DFT results

* Nb5Pd [Cmmm], -2% biaxial strain in the (010) plane: DFT-LDA density of states within about 0.2 eV of the Fermi level 0.905 states/eV per atom